Relaxed structures from a DFT study of O on S's site at the perfect screw dislocation in ZnS (F-43m)

They can include metastable forms and reference structures, such as a clean host or a free molecule. Learned potentials proposed many of the starting structures, and made any amorphous part.

The defect in the dipole's cell (OS287Zn288, charge -2), relaxed in r2SCAN:
576
Lattice="20.1315 -18.6379 1.9058 19.5898 18.6379 -1.9058 0 0 15.2456" pbc="T T T"
Zn 13.937 9.684 -0.708
Zn 27.175 9.745 -0.721
S 13.928 12 -0.683
Zn 24.974 6.629 -0.589
S 18.358 8.901 -0.554
S 24.971 8.969 -0.58
S 22.771 5.843 -0.502
Zn 18.357 6.572 -0.518
Zn 20.551 9.702 -0.51
Zn 16.119 12.778 -0.493
S 20.549 12.032 -0.425
Zn 22.737 12.833 -0.441
S 16.091 15.089 -0.278
S 22.705 15.163 -0.233
Zn 18.257 15.897 -0.189
S 1.893 -0.384 0.14
S 35.093 -0.495 0.154
Zn 37.222 0.336 0.163
Zn 4.064 0.429 0.201
Zn 25.176 -2.674 0.281
Zn 11.924 -2.747 0.4
S 8.477 -0.345 0.399
S 4.033 2.753 0.437
S 29.693 -3.384 0.496
Zn 6.219 3.544 0.612
Zn 29.676 -5.702 0.732
Zn 32.638 3.385 0.715
S 6.226 5.871 0.661
S 32.699 5.759 0.818
Zn 8.433 6.63 0.878
Zn 10.631 9.764 0.925
Zn 31.909 -2.459 1.032
Zn 9.792 -5.766 1.13
S 30.49 2.607 1.057
S 10.657 2.684 1.064
S 12.848 5.786 1.115
Zn 28.279 6.634 1.106
Zn 10.641 0.357 1.156
S 15.053 8.886 1.204
S 28.275 8.976 1.164
S 7.586 -6.549 1.31
Zn 12.866 3.452 1.271
S 26.074 5.864 1.305
Zn 15.052 6.561 1.275
Zn 17.248 9.674 1.344
Zn 23.864 9.733 1.339
S 9.81 -3.428 1.356
Zn 26.099 3.52 1.417
S 19.47 5.806 1.395
Zn 21.668 6.604 1.403
S 21.666 8.939 1.389
S 17.247 11.997 1.408
S 23.861 12.069 1.443
O 32.11 -0.658 1.511
S 17.286 2.676 1.456
S 23.888 2.742 1.53
Zn 19.483 3.474 1.52
Zn 19.431 12.799 1.489
Zn 5.294 -2.66 1.621
S 15.132 -0.462 1.574
S 28.307 -0.378 1.687
Zn 17.321 0.346 1.671
S 19.404 15.123 1.688
Zn 21.578 15.933 1.698
S 21.734 -0.392 1.776
Zn 23.929 0.411 1.771
Zn 33.716 0.163 2.047
S 19.662 -3.52 2.063
Zn 15.26 -2.769 2.077
Zn 21.854 -2.712 2.087
S 5.179 -0.353 2.087
S 38.308 -0.425 2.072
Zn 0.757 0.383 2.067
S 26.28 -3.469 2.226
Zn 19.729 -15.167 2.316
S 17.513 -6.649 2.348
Zn 19.705 -5.847 2.287
S 13.086 -3.561 2.312
Zn 28.477 -2.623 2.298
Zn 30.632 0.255 2.291
Zn 7.345 0.455 2.306
S 17.552 -15.971 2.369
S 19.738 -12.832 2.427
Zn 21.928 -12.034 2.437
S 21.936 -9.703 2.422
Zn 17.513 -8.984 2.449
S 24.125 -6.58 2.354
Zn 35.95 3.389 2.39
Zn 15.303 -12.115 2.545
Zn 24.134 -8.906 2.486
Zn 26.332 -5.786 2.458
S 33.782 2.569 2.546
S 7.337 2.772 2.529
S 15.32 -9.77 2.587
Zn 13.105 -5.879 2.556
S 28.562 -9.678 2.67
S 30.75 -6.548 2.693
Zn 31.589 6.57 2.747
S 9.541 5.823 2.814
Zn 10.898 -8.923 2.88
Zn 9.539 3.491 2.923
Zn 29.435 3.487 2.949
S 11.734 8.93 2.859
S 10.9 -6.58 2.99
S 29.377 5.859 2.977
Zn 11.745 6.6 2.989
Zn 32.93 -5.721 3.072
Zn 13.936 9.704 3.075
Zn 27.176 9.755 3.094
S 13.931 12.026 3.065
Zn 6.469 -5.782 3.245
S 32.873 -3.408 3.187
S 11.812 -0.52 3.215
S 13.971 2.651 3.209
S 16.163 5.776 3.196
Zn 24.976 6.633 3.218
S 24.973 8.973 3.232
S 27.202 2.752 3.303
Zn 16.17 3.444 3.337
S 22.773 5.844 3.31
Zn 18.36 6.572 3.29
S 18.362 8.901 3.253
Zn 20.555 9.701 3.298
Zn 16.124 12.789 3.303
Zn 8.597 -2.618 3.412
Zn 13.989 0.31 3.43
S 20.59 2.711 3.442
Zn 22.789 3.509 3.426
S 20.553 12.031 3.383
Zn 22.742 12.831 3.367
S 6.428 -3.442 3.477
Zn 35.054 -2.747 3.537
S 16.107 15.105 3.498
S 18.439 -0.425 3.609
Zn 27.233 0.402 3.567
S 22.709 15.161 3.573
Zn 18.277 15.904 3.605
S 25.013 -0.365 3.696
Zn 20.63 0.381 3.657
Zn 18.554 -2.744 3.948
S 1.895 -0.387 3.942
S 16.37 -3.55 4.001
S 22.962 -3.486 4.021
S 34.91 -0.441 3.994
Zn 37.1 0.336 3.981
Zn 4.064 0.428 4.008
Zn 25.164 -2.672 4.087
S 20.859 -15.926 4.206
S 20.814 -6.614 4.205
Zn 16.407 -5.876 4.25
Zn 23.012 -5.81 4.238
Zn 11.926 -2.745 4.211
S 8.479 -0.346 4.208
S 4.031 2.751 4.247
Zn 23.042 -15.123 4.252
S 23.047 -12.793 4.345
Zn 18.606 -12.09 4.34
Zn 20.819 -8.946 4.32
S 29.619 -3.395 4.331
S 16.419 -12.89 4.428
S 18.626 -9.748 4.351
S 25.249 -9.671 4.408
S 14.216 -6.656 4.45
S 27.446 -6.556 4.399
Zn 6.217 3.541 4.423
Zn 25.242 -11.999 4.458
Zn 14.212 -8.99 4.504
Zn 27.456 -8.883 4.549
Zn 32.685 3.44 4.487
S 6.223 5.866 4.472
Zn 29.647 -5.715 4.556
Zn 30.405 0.554 4.574
S 32.715 5.806 4.622
Zn 8.431 6.62 4.69
Zn 10.629 9.738 4.736
S 12.004 -9.715 4.755
Zn 9.794 -5.762 4.941
S 10.657 2.683 4.874
S 30.466 2.918 4.925
S 12.849 5.785 4.922
Zn 28.283 6.633 4.903
Zn 10.642 0.357 4.966
S 15.05 8.891 4.993
S 28.276 8.98 4.977
S 7.588 -6.542 5.124
Zn 31.753 -2.591 5.118
Zn 12.867 3.452 5.08
S 26.075 5.872 5.115
Zn 15.052 6.564 5.077
Zn 17.246 9.677 5.147
Zn 23.864 9.735 5.15
S 9.812 -3.426 5.168
Zn 26.098 3.528 5.194
S 19.47 5.808 5.205
Zn 21.667 6.606 5.213
S 21.667 8.941 5.201
S 17.247 12.002 5.205
S 17.285 2.676 5.266
S 23.888 2.748 5.339
Zn 19.481 3.476 5.33
S 23.861 12.071 5.255
Zn 19.433 12.802 5.293
Zn 5.297 -2.662 5.428
S 15.131 -0.462 5.386
S 28.267 -0.3 5.548
Zn 17.319 0.347 5.483
S 19.409 15.127 5.487
Zn 21.584 15.936 5.503
S 21.731 -0.389 5.589
Zn 23.924 0.417 5.574
S 38.305 -0.417 5.838
S 19.661 -3.517 5.876
Zn 15.26 -2.768 5.888
Zn 21.853 -2.709 5.899
S 5.181 -0.356 5.894
Zn 0.759 0.388 5.857
S 26.27 -3.451 6.042
Zn 33.799 0.31 5.995
Zn 19.72 -15.173 6.121
Zn 19.708 -5.843 6.098
S 13.087 -3.559 6.124
Zn 28.451 -2.566 6.123
Zn 7.346 0.452 6.115
S 17.537 -15.968 6.172
S 19.735 -12.836 6.238
Zn 21.925 -12.036 6.247
S 21.935 -9.703 6.233
S 17.517 -6.642 6.159
S 24.125 -6.576 6.166
Zn 36.008 3.431 6.201
Zn 15.319 -12.092 6.347
Zn 17.522 -8.975 6.258
Zn 24.133 -8.904 6.296
Zn 26.331 -5.773 6.272
S 31.638 -0.466 6.254
S 33.824 2.657 6.348
S 7.336 2.769 6.34
S 15.328 -9.751 6.396
Zn 13.106 -5.878 6.367
S 28.558 -9.689 6.482
S 30.757 -6.577 6.5
S 9.539 5.815 6.626
Zn 31.598 6.581 6.555
Zn 10.898 -8.919 6.691
Zn 9.539 3.484 6.734
S 11.735 8.912 6.671
S 10.901 -6.576 6.804
Zn 29.352 3.604 6.814
S 29.365 5.932 6.826
Zn 11.744 6.585 6.801
Zn 32.966 -5.842 6.875
Zn 13.946 9.658 6.889
Zn 27.176 9.755 6.907
S 13.953 11.972 6.883
S 32.964 -3.539 6.991
S 11.812 -0.52 7.026
S 13.97 2.651 7.019
S 16.16 5.778 7.002
Zn 24.974 6.638 7.026
S 24.972 8.977 7.045
Zn 6.47 -5.779 7.059
S 27.163 2.803 7.13
Zn 16.169 3.446 7.146
S 22.772 5.849 7.122
Zn 18.357 6.573 7.099
S 18.358 8.904 7.059
Zn 20.552 9.703 7.107
Zn 16.135 12.773 7.113
Zn 8.598 -2.618 7.224
Zn 13.988 0.31 7.241
Zn 22.785 3.514 7.233
S 20.55 12.034 7.192
Zn 22.74 12.833 7.178
S 6.429 -3.44 7.289
Zn 35.125 -2.754 7.329
S 20.587 2.714 7.253
S 16.131 15.088 7.308
S 18.438 -0.422 7.422
Zn 27.164 0.464 7.394
S 22.709 15.164 7.383
Zn 18.296 15.9 7.415
S 24.989 -0.356 7.519
Zn 20.628 0.384 7.47
S 1.896 -0.383 7.738
S 16.371 -3.548 7.814
S 22.961 -3.481 7.836
Zn 18.554 -2.742 7.761
S 35.049 -0.457 7.801
Zn 4.067 0.429 7.813
Zn 37.206 0.35 7.786
Zn 25.159 -2.667 7.906
S 20.857 -15.923 8.013
S 20.817 -6.609 8.018
Zn 11.926 -2.745 8.023
S 8.479 -0.346 8.019
Zn 23.041 -15.122 8.061
Zn 20.825 -8.94 8.132
Zn 16.409 -5.874 8.062
Zn 23.013 -5.806 8.051
S 29.659 -3.426 8.114
S 4.03 2.751 8.056
S 16.431 -12.861 8.239
S 23.045 -12.792 8.155
Zn 18.621 -12.075 8.152
S 18.631 -9.738 8.163
S 25.247 -9.672 8.219
S 27.448 -6.56 8.207
Zn 6.217 3.539 8.233
Zn 25.241 -12 8.269
Zn 14.216 -8.985 8.316
S 14.218 -6.652 8.262
Zn 32.705 3.428 8.296
S 6.221 5.864 8.283
Zn 27.454 -8.887 8.36
Zn 29.655 -5.74 8.359
Zn 30.539 0.358 8.358
S 32.701 5.781 8.434
Zn 8.429 6.614 8.502
Zn 10.628 9.72 8.548
S 12.008 -9.707 8.569
S 30.495 2.695 8.604
S 10.656 2.68 8.687
S 12.848 5.779 8.737
Zn 9.794 -5.761 8.755
Zn 10.642 0.354 8.779
Zn 28.265 6.665 8.75
S 15.053 8.873 8.815
S 28.273 8.998 8.804
S 7.587 -6.541 8.938
Zn 31.863 -2.696 8.871
Zn 12.866 3.446 8.893
S 26.063 5.892 8.939
Zn 15.054 6.549 8.892
S 9.811 -3.425 8.981
Zn 26.061 3.558 9.023
S 19.465 5.811 9.017
Zn 21.664 6.609 9.025
S 21.662 8.944 9.013
Zn 17.247 9.668 8.961
Zn 23.86 9.737 8.964
S 17.25 11.992 9.02
S 17.282 2.68 9.078
Zn 19.479 3.479 9.143
S 23.856 12.074 9.069
Zn 19.433 12.799 9.108
Zn 5.298 -2.661 9.24
S 15.13 -0.46 9.198
S 23.872 2.753 9.157
S 28.359 -0.327 9.26
Zn 17.317 0.349 9.295
S 19.417 15.124 9.303
Zn 21.589 15.936 9.317
S 21.724 -0.389 9.405
Zn 23.908 0.424 9.4
S 19.661 -3.517 9.689
Zn 15.26 -2.767 9.701
Zn 21.852 -2.709 9.715
S 5.18 -0.354 9.702
S 38.351 -0.421 9.656
Zn 0.794 0.392 9.671
S 26.296 -3.444 9.845
Zn 33.883 0.252 9.76
Zn 19.74 -15.161 9.937
Zn 19.707 -5.844 9.911
S 13.086 -3.559 9.936
Zn 28.502 -2.612 9.915
S 31.8 -0.644 9.912
Zn 7.346 0.453 9.926
S 17.559 -15.958 9.987
S 21.939 -9.697 10.045
S 17.515 -6.645 9.972
S 24.131 -6.57 9.977
Zn 36.004 3.42 10.017
S 19.742 -12.827 10.051
Zn 21.933 -12.029 10.06
Zn 17.518 -8.978 10.071
Zn 24.137 -8.898 10.108
Zn 26.339 -5.77 10.081
Zn 15.314 -12.102 10.163
S 15.322 -9.76 10.209
Zn 13.107 -5.877 10.18
S 33.823 2.618 10.154
S 7.336 2.769 10.151
S 28.555 -9.696 10.292
S 30.759 -6.598 10.31
S 9.537 5.814 10.438
Zn 31.596 6.564 10.373
Zn 10.9 -8.917 10.505
Zn 9.538 3.483 10.546
Zn 29.379 3.47 10.543
S 11.733 8.907 10.488
S 10.902 -6.575 10.617
S 29.385 5.825 10.597
Zn 11.742 6.581 10.615
Zn 32.983 -5.921 10.699
Zn 13.948 9.638 10.714
Zn 27.17 9.761 10.733
S 13.959 11.946 10.721
S 33.017 -3.634 10.783
S 11.81 -0.521 10.839
S 13.969 2.65 10.834
S 16.157 5.777 10.823
Zn 6.466 -5.779 10.873
S 27.174 2.772 10.914
S 22.764 5.851 10.937
Zn 18.355 6.573 10.914
Zn 24.963 6.644 10.854
S 18.354 8.903 10.878
S 24.966 8.981 10.862
Zn 20.548 9.704 10.923
Zn 16.137 12.758 10.931
Zn 8.594 -2.618 11.038
Zn 16.168 3.446 10.962
S 20.544 12.035 11.01
Zn 22.734 12.834 10.993
S 6.424 -3.44 11.104
Zn 35.146 -2.78 11.147
Zn 13.986 0.309 11.054
Zn 27.223 0.446 11.135
S 20.583 2.714 11.067
Zn 22.778 3.517 11.056
S 16.147 15.069 11.125
S 18.435 -0.423 11.234
S 22.702 15.165 11.204
Zn 18.302 15.897 11.232
S 25.034 -0.359 11.307
Zn 20.624 0.385 11.287
S 16.369 -3.551 11.625
S 22.975 -3.478 11.645
Zn 18.552 -2.743 11.573
S 35.092 -0.479 11.6
S 1.91 -0.383 11.557
Zn 37.235 0.344 11.596
Zn 4.077 0.431 11.628
Zn 25.179 -2.674 11.715
S 20.868 -15.92 11.828
S 20.82 -6.608 11.829
Zn 11.924 -2.746 11.835
S 8.475 -0.346 11.833
Zn 23.05 -15.118 11.874
Zn 20.824 -8.939 11.944
Zn 16.406 -5.877 11.874
Zn 23.018 -5.804 11.863
S 29.648 -3.434 11.92
S 4.035 2.754 11.87
S 23.048 -12.789 11.968
Zn 18.618 -12.077 11.964
S 18.63 -9.739 11.975
S 25.247 -9.67 12.031
S 27.447 -6.562 12.017
Zn 6.221 3.542 12.046
S 16.427 -12.871 12.052
Zn 25.244 -11.998 12.081
Zn 14.211 -8.993 12.129
S 14.215 -6.659 12.074
Zn 32.738 3.41 12.12
S 6.223 5.867 12.095
Zn 27.454 -8.888 12.17
Zn 29.657 -5.75 12.166
S 32.704 5.771 12.248
Zn 8.431 6.619 12.314
S 12.002 -9.726 12.379
Zn 10.627 9.732 12.359
S 10.656 2.681 12.499
S 30.482 2.797 12.466
Zn 28.287 6.602 12.535
Zn 9.792 -5.762 12.568
Zn 31.864 -2.736 12.575
Zn 10.639 0.355 12.591
S 12.847 5.782 12.552
S 28.279 8.952 12.6
Zn 12.865 3.449 12.706
S 26.073 5.864 12.74
Zn 15.052 6.556 12.714
S 15.048 8.881 12.65
S 7.584 -6.538 12.753
S 9.809 -3.426 12.793
Zn 30.311 0.57 12.781
Zn 26.091 3.526 12.844
S 19.464 5.809 12.831
Zn 21.66 6.609 12.842
S 21.66 8.942 12.825
Zn 17.244 9.67 12.782
Zn 23.856 9.738 12.779
S 17.282 2.677 12.892
S 17.241 11.994 12.85
S 23.856 12.074 12.88
Zn 19.425 12.8 12.928
S 15.129 -0.463 13.01
S 23.887 2.744 12.961
Zn 19.478 3.478 12.958
Zn 5.291 -2.66 13.056
S 28.251 -0.355 13.107
Zn 17.316 0.347 13.109
S 19.399 15.124 13.135
Zn 21.573 15.935 13.139
S 21.743 -0.388 13.208
Zn 23.94 0.415 13.201
S 19.665 -3.516 13.498
Zn 15.258 -2.77 13.512
Zn 21.857 -2.709 13.524
S 5.177 -0.353 13.522
S 38.362 -0.425 13.476
Zn 0.8 0.392 13.488
S 31.875 -0.705 13.595
Zn 33.925 0.267 13.552
Zn 19.74 -15.163 13.75
Zn 19.707 -5.844 13.722
S 13.084 -3.564 13.747
S 26.304 -3.445 13.66
Zn 7.343 0.454 13.742
S 17.56 -15.965 13.8
S 17.515 -6.645 13.783
S 24.133 -6.57 13.789
Zn 28.53 -2.649 13.77
Zn 35.996 3.412 13.834
S 19.741 -12.828 13.862
Zn 21.932 -12.029 13.872
S 21.939 -9.697 13.857
Zn 17.517 -8.979 13.883
Zn 24.138 -8.899 13.921
Zn 26.341 -5.77 13.895
Zn 15.313 -12.105 13.978
S 15.322 -9.763 14.021
Zn 13.104 -5.883 13.991
S 33.819 2.611 13.985
S 7.337 2.771 13.964
S 28.556 -9.691 14.103
S 30.756 -6.587 14.122
Zn 31.599 6.559 14.194
Zn 10.896 -8.93 14.316
S 9.539 5.82 14.25
S 11.731 8.925 14.302
S 10.899 -6.586 14.426
Zn 9.539 3.489 14.359
S 29.382 5.846 14.428
Zn 11.743 6.597 14.428
Zn 32.977 -5.894 14.516
Zn 29.401 3.5 14.505
S 33.005 -3.615 14.573
S 13.969 2.65 14.645
S 16.16 5.775 14.636
Zn 6.464 -5.776 14.686
S 11.81 -0.522 14.65
S 27.181 2.757 14.742
Zn 8.595 -2.617 14.849
Zn 16.168 3.444 14.775
S 6.425 -3.438 14.916
Zn 35.135 -2.784 14.939
Zn 13.986 0.309 14.866
S 20.591 2.711 14.876
Zn 22.791 3.507 14.864
S 18.442 -0.424 15.042
S 25.019 -0.363 15.129
Zn 20.634 0.381 15.091
Zn 27.228 0.426 15.052
S 16.37 -3.551 15.436
Zn 18.553 -2.744 15.382
S 22.971 -3.482 15.455
S 20.868 -15.92 15.641
S 20.817 -6.611 15.64
Zn 23.049 -15.117 15.686
Zn 16.406 -5.878 15.685
Zn 23.015 -5.807 15.673
S 23.051 -12.787 15.779
Zn 18.614 -12.081 15.776
S 18.628 -9.742 15.786
S 25.254 -9.665 15.842
Zn 20.822 -8.942 15.755
S 27.464 -6.545 15.827
S 16.425 -12.876 15.864
Zn 25.246 -11.993 15.892
Zn 14.211 -8.995 15.942
S 14.215 -6.66 15.885
Zn 27.462 -8.873 15.981
S 12.004 -9.727 16.19
